{"formula": "Ba3Be2CaN4", "sg": "Amm2, #38", "xc": "PET-OMAD-S (machine-learned potential)", "remark": "doubtful: the cell and its end members may not have kept one structure", "mixing energy relative to Ba2BeN2 and Ca2BeN2 in the I4/mmm structure [meV per atom]": 68.57}